| Crystal | Space group | Case | Theory | Remark | Result |
|---|---|---|---|---|---|
| Ba₂Pt₃Ga | Pmm2 | neutral Ba vacancy defect (next to 4 Ga and 8 Pt), 24-atom supercell, referenced to the pure elements | HSE | doubtful: it includes the strain energy of another functional's geometry | formation energy 3.6 eV |
| HfPt₂Cu | - | thin (100)-oriented layer, ~8 Å slab cut parallel to the {110} planes of the tetragonal parent structure | GGA-PBEsol | - | work function 4.7 eV |
| La2PdAgGe2 | P-6m2 | - | SevenNet-l3i5 (machine-learned potential) | - | elastic constant C44 27.61 GPa; Poisson's ratio (Hill average) 0.332; longitudinal speed of sound in a polycrystal 3.844 km/s; transverse speed of sound in a polycrystal 1.926 km/s; elastic Debye temperature 223.4 K |
| C15 TiCo₂ | - | - | WC | - | density of states within about 0.4 eV of the Fermi level 1.405 states/eV per atom |
| Mg₄CuGa (001) surface | C2/c | thickness t = 9.5 Å | HSE | - | density of states within about 0.2 eV of the Fermi level 0.358 states/eV per atom |
| Ca₂Ti₂SnO₈ | C2/m | - | SevenNet-0 (machine-learned potential) | - | lowest optical phonon at the zone centre (negative if imaginary) 55.51 cm⁻¹ |
| Zr5CuSb3 | P63/mcm | Hf substituting for Zr (8-fold site), 1 in 20 | HSE | - | substitution energy 0.4 eV |
| GdCuO₂ | - | thin (112̄0)-oriented layer, film thickness ~7 Å, plane indexed on the ordered lattice, Ga replacing the outermost Gd atoms | HISS | - | largest spin moment on one atom 6.932 μB |